Calculated properties

| Compound | Case | Method | Shortest bond length Ge-Ge [Å] | Longest bond length Ge-Ge [Å] | Bond length Ge-C (to the adsorbate) [Å] |
|---|---|---|---|---|---|
| bare Ge(100), with buckled dimers (p(2×2)) | surface Ge atom (bonded to 3 Ge, and to C of the adsorbate; 0.5 Å below the adsorbate-free surface's top heavy atom) beside intact adsorbed hexafluoroacetylacetone (enol), coverage 0.78 per nm² | r2SCAN+rVV10 | 2.45 | 2.48 | 2.06 |